DFT results

Within r2SCAN+U+rVV10, monoclinic Cu₂CdTe₃O₈Cl₂ (P2/c) is found to have a magnetic moment per atom of 0.0 Bohr magnetons per atom. Within r2SCAN+rVV10, trigonal Pu₃SeBr₇ (P3m1) is found to have a magnetic moment per atom of 1.4 Bohr magnetons per atom. monoclinic RaYbF₅ (C2/c) was studied in r2SCAN, where its magnetic moment per atom equals 0.1 Bohr magnetons per atom. ScVPd14 (P4/mmm) was studied in r2SCAN, where its magnetic moment per atom equals 0.1 Bohr magnetons per atom.